DFT results

tin nitride (R-3m, #166); DFT-LDA (remark: without LO-TO splitting); top optical phonon: 643 cm⁻¹
ScCu2GaO4 (P-3m1), at 12 GPa; DFT (PBEsol) (remark: without LO-TO splitting); top optical phonon: 806 cm⁻¹
tin germanide (Sn3Ge5) (P-43m, #215); HSE06 hybrid DFT (remark: without LO-TO splitting); top optical phonon: 256 cm⁻¹
zinc oxide (P63mc, #186), biaxially strained by +1% in the (11-20) plane; r2SCAN meta-GGA (remark: without LO-TO splitting); top optical phonon: 559 cm⁻¹
Mo2RhAg (Pmmm); HSE06 hybrid DFT (remark: without LO-TO splitting); top optical phonon: 237 cm⁻¹
Fr2CsBiH2F4 (I4/mmm, #139); PET-MAD-S 1.6 (machine-learned potential) (remark: without LO-TO splitting); top optical phonon: 1304 cm⁻¹
strontium calcium oxide (SrCaO4) (C2, #5), biaxially strained by +3% in the (001) plane; DFT (PBEsol) (remark: without LO-TO splitting); top optical phonon: 863 cm⁻¹
intermetallic ZrGaAl2 (I4/mmm, #139); DFT-LDA (remark: without LO-TO splitting); top optical phonon: 301 cm⁻¹
In3Pb (Pm-3m); DFT (PBEsol) (remark: without LO-TO splitting); top optical phonon: 99 cm⁻¹
AgZnSH (R-3m), on the lattice of NaZnSH; r2SCAN meta-GGA (remark: without LO-TO splitting); top optical phonon: 1455 cm⁻¹
GaAl3P2Bi2 (R3m, #160), biaxially strained by +1.5% in the (0001) plane; MACE-MPA-0 (machine-learned potential) (remark: without LO-TO splitting); top optical phonon: 409 cm⁻¹
La2Mn2O3Te2 (I4/mmm); r2SCAN meta-GGA (remark: without LO-TO splitting); top optical phonon: 434 cm⁻¹
AlSnO3 (P-31m); DFT (PBEsol) (remark: without LO-TO splitting); top optical phonon: 738 cm⁻¹
lanthanum nickel indium carbide (La2NiInC) (P4/mmm, #123); HSE06 hybrid DFT (remark: without LO-TO splitting); top optical phonon: 737 cm⁻¹
D022 VPt3; PET-OMat-S (machine-learned potential) (remark: without LO-TO splitting); top optical phonon: 177 cm⁻¹
Sc2Ni2GeSi (P-6m2, #187); r2SCAN meta-GGA (remark: without LO-TO splitting); top optical phonon: 362 cm⁻¹
intermetallic Ta2NbV3Mn6 (Cmmm, #65), biaxially strained by +2% in the (010) plane; PET-OMat-S (machine-learned potential) (remark: without LO-TO splitting); top optical phonon: 317 cm⁻¹
MoSi5C6 (P3m1, #156); MACE-MPA-0 (machine-learned potential) (remark: without LO-TO splitting); top optical phonon: 866 cm⁻¹
lanthanum silver fluoride (La2AgF8) (C2/m, #12); HSE12 (remark: without LO-TO splitting); top optical phonon: 451 cm⁻¹
HfCrSi2C4 (P3m1, #156); HSE06 hybrid DFT (remark: without LO-TO splitting); top optical phonon: 818 cm⁻¹
NiP (Cmcm); DFT (PBEsol) (remark: without LO-TO splitting); top optical phonon: 310 cm⁻¹
L12 TiPt3, 8 GPa; DFT (PBEsol) (remark: without LO-TO splitting); top optical phonon: 196 cm⁻¹
Ba2Pt2RhAuB4 (C222, #21); r2SCAN meta-GGA (remark: without LO-TO splitting); top optical phonon: 577 cm⁻¹
Be5MgS4Te2 (P3m1, #156); MACE-MPA-0 (machine-learned potential) (remark: without LO-TO splitting); top optical phonon: 576 cm⁻¹